BeCdS2 in No. 122, electron carriers by HSE06 + SOC → S (600 K, doping 1e+18 cm⁻³) -422 μV K⁻¹, S (600 K, doping 1e+19 cm⁻³) -230 μV K⁻¹, S (600 K, doping 1e+20 cm⁻³) -83 μV K⁻¹
ilmenite-type GeMgO3 in No. 148 by r2SCAN → electron-phonon contribution to the band gap temperature coefficient at room temperature (fixed lattice) -0.73 meV/K, explicit (electron-phonon) part of the zero-point shift of Eg -603 meV, phonon-induced band gap shift at room temperature (fixed lattice, including zero-point motion) -701 meV
CaCoMg14O16 in No. 123, at 300 K by r²SCAN+U → heat-carrier mean free path (median) 160 nm, κ-weighted median phonon speed 5.8 km s⁻¹, median phonon lifetime (heat-carrying modes) 28 ps
Cu in No. 225 by r2SCAN → average linear TEC at T = 1000 K 15.7 ×10⁻⁶ K⁻¹